[r²SCAN+rVV10] rhodium zirconium sulfide Rh2ZrS5 (space group P-1, no. 2): calculated VBM–CBM gap = 0.3 eV
[DFT (r2SCAN)] Al2GeS (space group I-42d, no. 122), (102) facet: surface formation energy = 0.8 J/m^2
[DFT (r2SCAN)] vanadium copper silicide VCuSi2 (space group I4/mmm, no. 139): ΔH_f = -0.2 eV/atom
[r²SCAN+U] Ti2Si2O7 (space group P21/c, no. 14): maximum local moment m_max = 0.72 Bohr magnetons, magnetic polarization J = 0.00 T, lowest energy among non-FM spin configurations, referenced to FM = -2 meV per magnetic atom
[DFT (r2SCAN)] La13CoPdBi10Te3 (space group R3, no. 146): calculated VBM–CBM gap = 0.0 eV
[DFT (r2SCAN)] SrP2Se6 (space group P21): ΔH_f = -0.6 eV/atom
[r²SCAN+U+rVV10] bismuth iron oxide Bi2Fe2O5 (space group P-1, no. 2): ΔH_f = -1.4 eV/atom
[r²SCAN+U] NiTiSiO5 (space group P21/m, no. 11): ΔH_f = -2.7 eV/atom
[DFT (r2SCAN)] MgHgO2 (space group R-3m): mass per unit volume = 8.00 g/cc, cohesive energy = 3.65 eV/atom
[G0W0 from r²SCAN (with r²SCAN's spin-orbit coupling added)] cesium bismuth vanadium oxide CsBi2VO6 (space group Pca21, no. 29): calculated smallest direct gap from G0W0 with spin-orbit coupling = 4.06 eV, calculated energy of the minimum direct gap above E_g in G₀W₀ with SO coupling = 0.00 eV
[r²SCAN+rVV10] magnesium iron selenide Mg2Fe2Se5 (space group P-3m1, no. 164): stabilisation energy of non-collinear magnetic order with respect to the lowest-energy collinear order = 24.5 meV per magnetic atom, frozen-geometry noncollinear (NCL) energy gain = 32.4 meV per magnetic atom, noncoplanar energy gain ΔE vs. the lowest collinear or coplanar spin arrangement = 0.0 meV per magnetic atom, energy gain ΔE of the lowest spin order identified, collinear or noncollinear, vs. the candidate's own order = 24.5 meV per magnetic atom, spin-spin angle θ_ij of the nearest noncollinear pair = 120 deg, net magnetic moment per magnetic atom with unconstrained spin directions = 0.00 Bohr magnetons
[DFT (r2SCAN)] cobalt palladium germanide CoPdGe (space group P4/nmm, no. 129): mass per unit volume = 9.65 g/cc, formation energy ΔE_cp relative to the most competing phases = 73 meV atom⁻¹, cohesive energy = 4.46 eV/atom, electronic density of states at the Fermi level N(E_F) = 0.40 per eV per atom
[DFT (PBEsol)] Hf-Co-Pd-Sn compound Hf3Co2Pd13Sn2 (space group C2/m, no. 12): elastic shear modulus = 77 GPa, Young's modulus (Y) = 203 GPa
[DFT (r2SCAN)] Ba3SrTa2Mo2O12 (space group Pn-3m, no. 224): net spin moment = 0.0 μ_B/atom
[r²SCAN+rVV10] copper mercury beryllium oxide Cu2HgBeO5 (space group P21/m, no. 11): mass per unit volume = 6.95 g/cc, formation energy ΔE_cp relative to the most competing phases = 204 meV atom⁻¹, cohesive energy = 3.96 eV/atom
[DFT (r2SCAN)] gallium hafnium oxide GaHfO3 (space group P21/c, no. 14), nonmagnetic calculation: volume per atom = 12 Å³/atom